We ran r2SCAN+rVV10 on a slab model of the orthorhombic Pca21 Hf0.5Zr0.5O2 (101) surface (free-standing, 8 cation layers) ([001] polar axis, Hf and Zr on alternating atomic planes, HCl adsorbed on both surfaces at 1 per 37 Å² each) (remark: not checked against measurements; includes the effect of the field from its faces' net charge; the bare film is only metastable; it may have no barrier to the lower form; only metastable) and found that its energy change from the bare film (per HCl taken up, negative if favorable) is -2.837 eV.